DFT results

DFT-PBEsol predicts that ordered TiSi<sub>0.5</sub>Ge<sub>0.5</sub> [C2/m] has an atomic volume of 14.9 A^3/atom.

r²SCAN+rVV10 predicts that Zr substituting for Ti (3-fold site) in Ti<sub>3</sub>AlC<sub>2</sub> [P6<sub>3</sub>/mmc] (1 out of 24) has an energy of substitution of 0.46 eV.

DFT (LDA) predicts that a two-dimensional (2D) nanosheet of SnGeSb<sub>4</sub>Se<sub>8</sub> [C2/m] (layer count 1) (remark: doubtful: it includes the strain energy of another functional's geometry) has a cleavage energy of 0.23 J/m^2.

AM05 predicts that Zn substituting for Mg in a sheet of MgI<sub>2</sub> (1 out of 12) has a CBM depth below vacuum of 3.40 eV.

DFT-PBE gives neutral antisite Mo on the Ta sublattice (next to 6 N) in Mo<sub>2</sub>Ta<sub>2</sub>CN<sub>3</sub> [P3m1] (pure-element reservoirs, 32-atom supercell) a defect formation energy of 0.98 eV.

DFT-PBE gives Cd<sub>3</sub>Zn<sub>2</sub>S<sub>2</sub>Se<sub>3</sub>(010) [Cm] (4.2 Å thick) a theoretical electronic band gap of 2.14 eV.

PBE+U gives F substituting for O in CoNiO<sub>2</sub> [R-3m] (12.5% F substitution) (remark: not the ground state; doubtful) a N(E) within ~0.4 eV of E<sub>F</sub> of 0.041 states/eV per atom, a near-E<sub>F</sub> spin polarization of -93.74 %, a total spin magnetic moment of the cell of 19 μ_B and a maximum local spin moment of 2.642 μ_B.

SevenNet-l3i5 (machine-learned potential) predicts that a neutral Al vacancy (site 2 of 2) in In3GaAl2As6 [P3m1] (36-atom cell, from the pure elements) has a defect formation energy of 2.61 eV.

DFT-PBEsol predicts that L12 Fe<sub>3</sub>Pt(111) (4.2 Å thick) has a WF of 4.90 eV.

DFT-PBEsol predicts that Al substituting for Si in SiO<sub>2</sub> [P6<sub>3</sub>22] (1 out of 12) (remark: doubtful: the cell's symmetry or starting geometry may have kept it from a lower structure) has a theoretical maximum gap around the Fermi energy of 5.358 eV and a theoretical E<sub>LUMO</sub> − E<sub>HOMO</sub> of 0.000 eV. In experiments on undoped SiO2 (quartz, P3121), the band gap is 9.0 eV (approximate).

DFT-r2SCAN predicts that Se substituting for S (site 4 of 5) in a sheet of Nb<sub>2</sub>W<sub>2</sub>MoS<sub>10</sub> (1 out of 20) has an energy of substitution of 0.40 eV.

DFT-PBE predicts that anatase HfO<sub>2</sub>(001) (13.2 Å thick) has a valence band maximum below the vacuum level of 5.90 eV.

DFT-PBEsol predicts that Mn<sub>2</sub>BiAs [P-6m2] has a N(E) within ~0.2 eV of E<sub>F</sub> of 0.537 states/eV per atom, an average band velocity magnitude at E<sub>F</sub> of 4.094 10⁵ m/s, a near-E<sub>F</sub> spin polarization of 7.42 % and a maximum local spin moment of 2.898 μ_B.

WC gives the (11-20) surface of PtCoO2 [R-3m] (5.7 Å film) a WF of 4.88 eV.

vdW-DF2 gives w-BN(10-10) (8.8 Å thick) a theoretical electronic band gap of 4.00 eV. Measurements on bulk BN (hexagonal (α-BN), P63/mmc) find a band gap of 6.0 eV (approximate).

optB86b-vdW predicts that the (001) surface of δ′-Ti2N [I41/amd] (11.0 Å film) has a theoretical electronic band gap of 0.00 eV.

SCAN predicts that ZrHf5C6 [C2/m] has an atomic volume of 12.4 A^3/atom.

HSE06@PBE predicts that SnSi2Ge3 [I-4m2] has a theoretical smallest direct gap of 0.758 eV.

DFT-PBEsol predicts that Sn substituting for Ge (site 5 of 5) in Ge<sub>5</sub>Si<sub>7</sub> [R3] (1 out of 10) has an energy of substitution of 0.37 eV.

DFT-HSE06 gives the (11-20) surface of HgZnSSe [R3m] (16.3 Å film) a valence band maximum below the vacuum level of 6.19 eV.

DFT-PBE gives Na<sub>4</sub>BrF<sub>3</sub> [Pm-3m] a formation energy from the elements of -2.25 eV per atom.

PW91 gives the (11-20) surface of PbSnSTe [R3m] (4.4 Å film) a CBM depth below vacuum of 3.51 eV.

DFT-PBE predicts that FeF<sub>2</sub>(001) [P4<sub>2</sub>/mnm] (5.6 Å thick) (remark: not the ground state) has a maximum local spin moment of 3.678 μ_B.

DFT (LDA) gives a neutral Se monovacancy (next to 3 Sb) in a sheet of GeSb<sub>2</sub>Se<sub>2</sub>Te<sub>2</sub> (supercell size: 28 atoms) (remark: doubtful) a valence band maximum below the vacuum level of 6.02 eV.